Calculations on orthorhombic CaO6Pt3 in Cmmm with DFT-r2SCAN yield an enthalpy of formation of -1.24 eV per atom.